Q: What does GGA-PBEsol give for a neutral K vacancy in KTaO3 [P4/mmm] (under -1% of biaxial strain in the (001) plane, 30-atom cell, from the pure elements) (remark: doubtful: it includes the strain energy of another functional's geometry)?
A: The E_f is 4.5 eV.

Task: estimate the r2SCAN+D3(BJ) result for a two-dimensional structure of trigonal MoSSe [P3m1] (3-layer stack) (remark: doubtful).
Answer: electron affinity 3.9 eV

Task: estimate the GGA-PBE result for the (100) tetragonal GaAl2As3 surface [I-4m2] (10.0 Å slab).
Answer: ionisation energy 5.2 eV

Task: estimate the GGA-PBEsol result for As substituting for S in Zn2SeS [P-4m2] (1 in 8) (remark: doubtful: it includes the strain energy of another functional's geometry).
Answer: ΔE_sub 2.3 eV